r2SCAN meta-GGA gives TaCsAs2O6 in Cm, No. 8 a total magnetic moment per atom of 0.0 μ_B/atom.